Simulation summary

- Sc3N2 in P-3m1, without spin polarization: r²SCAN E_f -1.75 eV per atom
- Ta3Te in C2/m, (001) face: RPBE O adsorption energy (RPBE) -0.91 eV
- MnScN2 in P21/c: HSE06 calculated electronic band gap 0.84 eV
- LaMoO3 in R-3c: r²SCAN+U net magnetic moment μ 0.00 μB per atom
- Fe3N3H2 in P1: r²SCAN E_f -0.09 eV per atom
- AsTeCl in F-43m: r²SCAN+rVV10 shear modulus G 12 GPa, modulus of elasticity in tension 31 GPa
- SiSb4 in P2_1/m: r²SCAN+rVV10 net magnetic moment μ 0.00 μB per atom
- Tl2W2O7 in P2_1/c: HSE06 calculated electronic band gap 2.94 eV
- SrCa3Cr4O8 in P4/mmm: r²SCAN+U E_f -2.57 eV per atom
- Mo5Si2 in P1: r²SCAN density ρ 8.73 g/cc, ΔE vs. competing phases 51 meV per atom, cohesive energy E_c 5.65 eV per atom, total DOS at the Fermi energy 0.46 per eV per atom
- Al4GeO8 in P21/c: r²SCAN, under hydrostatic pressure hydrostatic bulk modulus 255 GPa
- FeTiSnO6 in P-31c: r²SCAN+U+rVV10 E_f -2.00 eV per atom
- SrFeSi2O6 in I4/m: r²SCAN+U density ρ 3.59 g/cc, ΔE vs. competing phases 39 meV per atom
- NaRuO(SO4) in C2/c: r²SCAN V/N 11.6 Å³ per atom
- Bi2Pa2NpHfO12 in Pm: HSE06 (remark: the magnetic order is undecided) maximum local moment m_max 2.58 μB, magnetization 0.15 T, energy of the lowest non-ferromagnetic order relative to the ferromagnetic state 0.0 meV per magnetic atom
- PuCuHg in P4/mmm: r²SCAN net magnetic moment μ 0.00 μB per atom